Simulation summary

the reaction CH3C(C)CH* → CH3C(C)C* + H* on Ru(0001) by rev-vdW-DF2 (remark: not checked against measurements) -> reaction energy E_rxn, non-interacting separate adsorbates 0.07 eV
methylated a-SiO₂ (SiOCH model) with 2.8 Si-CH₃ and 1.4 OH per nm², reaction [C2H3O2]* + Ru(chd)(CO)3 → [C2H3O2]Ru(chd)(CO)2* + CO (Ru(chd)(CO)3 = tricarbonyl(1,3-cyclohexadiene)ruthenium) at a full inhibitor layer of acetic acid (bound by AcOH + OH* → C2H3O2* + H2O; 0.7 per nm²), 1.45 nm² cell by HSE06-D3(BJ)//r2SCAN+rVV10 (remark: not checked against measurements; one patch of a glass that a learned potential made; the slab may have a lower form) -> E(adsorbed products) − E(separated reactants) 0.90 eV, overall energy change of reaction from isolated reactants to isolated products 1.04 eV
reaction NH* → H* + N* on Al/Ni-terminated NiAl(110) precovered with 10.7 O per nm², 0.94 nm² cell by optB88-vdW//rev-vdW-DF2 (remark: not checked against measurements; the surface itself rearranges; the layer rearranges into a higher form than its reference, and a lower one may exist) -> reaction energy E_rxn, non-interacting separate adsorbates 0.15 eV
CCCHO(a) → HCO(a) + C2(a) on the molybdenum (111) surface by r2SCAN+rVV10//rev-vdW-DF2 (remark: not checked against measurements) -> reaction energy E_rxn, non-interacting separate adsorbates 0.09 eV
clean C54-TiSi₂(001), reaction HfCp2Cl2 → Hf(C5H5)2Cl* + Cl* (HfCp2Cl2 = dichlorobis(cyclopentadienyl)hafnium), 1.57 nm² cell by rev-vdW-DF2//r2SCAN+rVV10 (remark: not checked against measurements; the slab has a lower form) -> E(adsorbed products) − E(separated reactants) -1.81 eV
amorphous HfO2 with 6.7 OH per nm², reaction O-H* + IMe → O* and (IMe·H)* (IMe = 1,3-dimethylimidazol-2-ylidene), 1.19 nm² cell by ωB97M-V//r2SCAN+rVV10 (remark: not checked against measurements; one patch of a glass that a learned potential made) -> reaction energy to the adsorbed products relative to the separated reactants (annealed surface) -1.41 eV
clean Cu(111), reaction C2H5S* + H2O → EtSH + OH* at a full inhibitor layer of ethanethiol (bound by EtSH → C2H5S* + ½ H2; 6.1 per nm²), 1.48 nm² cell by optB88-vdW//r2SCAN+rVV10 (remark: r2SCAN+rVV10 missed its lab check on layers' densities and losses) -> E(adsorbed products) − E(separated reactants) 0.80 eV, overall energy change of reaction from isolated reactants to isolated products 1.71 eV, overall reaction energy, separated reactants to separated products (annealed surface) 1.24 eV, desorption energy of the gaseous by-product 0.91 eV
loss of one H atom from adsorbed HCOOH to the Rh(111) surface, leaving COOH* and H*, at a chlorine precoverage of 6.0 atoms per nm², 1.01 nm² cell by optB88-vdW//rev-vdW-DF2 (remark: not checked against measurements) -> reaction energy E_rxn, non-interacting separate adsorbates -0.20 eV
surface reaction WBr₅(ads) + Al(ads) → WBr₄(ads) + AlBr(ads) on W(110) by RPBE//rev-vdW-DF2 (remark: this method puts whole depositions too far uphill) -> reaction energy E_rxn, non-interacting separate adsorbates -1.07 eV
AlH(CH₃)Cl* → AlH(CH₃)* + Cl* on the Al-terminated Al₃Ta(110) surface by rev-vdW-DF2 (remark: this method puts whole depositions too far uphill) -> reaction energy E_rxn, non-interacting separate adsorbates 0.45 eV
reaction Ti(N(CH3)2)Cp(NH)* → TiCp(NH)* + N(CH3)2* on N/Ti-terminated TiN(100) by optB88-vdW//rev-vdW-DF2 (remark: this method puts whole depositions too far uphill) -> reaction energy E_rxn, non-interacting separate adsorbates 1.28 eV
OH-terminated amorphous Al₂O₃ (7.2 OH nm⁻²), reaction Mo(MeCp)(CO)2(NO) → Mo(MeCp)(CO)(NO)* + CO (Mo(MeCp)(CO)2(NO) = dicarbonyl(methylcyclopentadienyl)(nitrosyl)molybdenum), 1.11 nm² cell by ωB97M-V//r2SCAN+rVV10 (remark: not checked against measurements; one patch of a glass that a learned potential made; the slab has a lower form) -> E(adsorbed products) − E(separated reactants) -0.82 eV, overall energy change of reaction from isolated reactants to isolated products -0.63 eV, desorption energy of the gaseous by-product 0.20 eV
CH₂NH₂* → CH₂NH* + H* step on the Si-terminated IrSi(011) slab (axes b < a < c) by r2SCAN+rVV10//rev-vdW-DF2 (remark: not checked against measurements) -> reaction energy E_rxn, non-interacting separate adsorbates 0.07 eV
SiBr₂I₂* → SiBrI₂* + Br* on the Si-terminated Mo₃Si(110) surface by RPBE//rev-vdW-DF2 (remark: not checked against measurements) -> reaction energy E_rxn, non-interacting separate adsorbates -0.55 eV
fluorine abstraction from adsorbed Al(N(CH₃)₂)3F by the aluminum-terminated (110) face of gamma-TiAl to leave Al(N(CH₃)₂)3 and F on the surface by optB88-vdW//rev-vdW-DF2 (remark: this method puts whole depositions too far uphill) -> reaction energy E_rxn, non-interacting separate adsorbates 0.30 eV
amorphous organosilica (SiCOH) with a quarter of its siloxane linkages replaced by Si-CH₂-Si (represented by Si₃₂C₁₆O₄₈H₃₂), reaction Si-O + H2 → Si-H + H-O of one molecule with one Si-O bond, at one 1.63 Å bond picked for a low transition state, with the attacked Si bonded to 3 O and 1 C, and the leaving O to 2 Si at an angle of 127° to the bond by rev-vdW-DF2 on r2SCAN+rVV10 geometries (remark: the same calculation in r2SCAN+rVV10 missed its lab check on reaction energies; the glass is a bond-switching model) -> reaction energy ΔE referenced to the isolated molecule and the bare glass, negative if favorable 1.60 eV